* TlNbO2Cl2 (Amm2): r2SCAN+rVV10 volume 21.3 Å³ per atom
* zincblende germanium carbide (F-43m): r2SCAN volume 11.9 Å³ per atom
* Cu2ZnSiTe4 (I-4): r2SCAN volume 26.6 Å³ per atom
* AgGeSbSe3 (Cc): r2SCAN volume 25.6 Å³ per atom
* Mg4MnTe4S (I-4): r2SCAN+rVV10 volume 30.5 Å³ per atom
* Ge4Si5O18 (C2): r2SCAN volume 13.0 Å³ per atom
* Sc3MgB8 (P6/mmm): r2SCAN volume 9.9 Å³ per atom
* AgInTeSe (Cc): r2SCAN+rVV10 volume 30.4 Å³ per atom
* SiBCP (R3m): r2SCAN+rVV10 volume 11.0 Å³ per atom
* Hg9Al2Ge4F24 (P-3): r2SCAN+rVV10 volume 14.3 Å³ per atom
* Ta3Pd2Se (P4/nmm): r2SCAN volume 17.6 Å³ per atom
* Li5B6C6 (P-31m): r2SCAN volume 8.0 Å³ per atom